First-principles data

- GaAs(110) (clean surface), surface Ga atom (bonded to 3 As, and to O of the adsorbate; 0.4 Å below the adsorbate-free surface's top heavy atom) beside intact adsorbed RuO4, coverage 0.74 per nm²: r2SCAN ΔSCF on r2SCAN+rVV10 geometries (remark: its lab check passed, but had no case like this; partly dissociated, with a bond stretched by over 18%; its calibration, in a metal, may not carry over; a bond of the surface opens) Ga 2p3/2 core-level binding energy (CLBE, from the surface's pre-adsorption vacuum level, aligned to one measured peak) 1121.42 eV
- GaN(10-10) (clean surface), surface Ga atom (bonded to 3 N, and to C of the adsorbate; 0.1 Å above the adsorbate-free surface's top heavy atom) beside intact adsorbed AlMe3, coverage 1.01 per nm²: PBEsol ΔSCF on r2SCAN+rVV10 geometries (remark: its lab check passed, but had no case like this; partly dissociated, with a bond stretched by over 18%; its calibration, in a metal, may not carry over; at best metastable, as a reacted form is lower) Ga 2p3/2 core-level binding energy (CLBE, from the surface's pre-adsorption vacuum level, aligned to one measured peak) 1121.27 eV
- bare β-Ga2O3 (010) surface, surface Ga atom (bonded to 4 O; level with the adsorbate-free surface's top heavy atom; one of 2 alike) beside intact adsorbed HCOOH, coverage 0.73 per nm²: HSE06 ΔSCF on r2SCAN+rVV10 geometries (remark: its lab check passed, but had no case like this; the surface is metastable, as it has a lower form; its calibration, in a metal, may not carry over; at best metastable, as a reacted form is lower; a bond of the surface opens) Ga 2p3/2 core-level binding energy (CLBE, from the surface's pre-adsorption vacuum level, aligned to one measured peak) 1123.28 eV